Simulation summary

Ba3Au2In3 (Cmcm); r2SCAN; unscreened plasma energy of free electrons: 2.84 eV; least unscreened plasma energy over polarisations: 2.49 eV; lowest plasmon: 9.37 eV; plasmonic quality −ε1/ε2 at 633 nm: 0.02; sunlight absorbed by an opaque piece: 46 %; daylight through a 10 nm film: 36 %
Sc3InO (Pm-3m); r2SCAN; unscreened plasma energy of free electrons: 3.44 eV; lowest plasmon: 13.14 eV; interband onset: 0.43 eV; sunlight absorbed by an opaque piece: 49 %; daylight through a 10 nm film: 21 %; mean interband ε2 from 800 to 2500 nm: 14
YBi2WO8 (Cmmm); r2SCAN; unscreened plasma energy of free electrons: 1.68 eV; least unscreened plasma energy over polarisations: 1.47 eV; lowest plasmon: 0.93 eV; width of clear window above plasmon: 1.05 eV; sunlight absorbed by an opaque piece: 78 %; daylight through a 10 nm film: 68 %
ScRh4ZnGa2 (P4/mmm); r2SCAN; unscreened plasma energy of free electrons: 3.81 eV; least unscreened plasma energy over polarisations: 3.71 eV; lowest plasmon: 14.13 eV; sunlight absorbed by an opaque piece: 48 %; daylight through a 10 nm film: 22 %; width of hyperbolic range: 0.00 eV
Ti2Ge3Si (Pmma); r2SCAN; unscreened plasma energy of free electrons: 2.97 eV; least unscreened plasma energy over polarisations: 1.89 eV; lowest plasmon: 18.50 eV; sunlight absorbed by an opaque piece: 46 %; daylight through a 10 nm film: 17 %; width of hyperbolic range: 0.00 eV
Sc3Cu2Zn9 (Immm); r2SCAN; unscreened plasma energy of free electrons: 4.68 eV; least unscreened plasma energy over polarisations: 4.14 eV; lowest plasmon: 13.14 eV; plasmonic quality −ε1/ε2 at 633 nm: 0.92; sunlight absorbed by an opaque piece: 33 %; daylight through a 10 nm film: 38 %
La4BiPSe2 (P2/m); r²SCAN+rVV10; unscreened plasma energy of free electrons: 3.43 eV; least unscreened plasma energy over polarisations: 3.16 eV; lowest plasmon: 1.37 eV; width of clear window above plasmon: 0.26 eV; sunlight absorbed by an opaque piece: 63 %; daylight through a 10 nm film: 55 %
CaPd12 (P6/mmm); r2SCAN; unscreened plasma energy of free electrons: 4.13 eV; lowest plasmon: 7.73 eV; plasmonic quality −ε1/ε2 at 633 nm: 0.51; sunlight absorbed by an opaque piece: 33 %; daylight through a 10 nm film: 25 %; width of hyperbolic range: 0.00 eV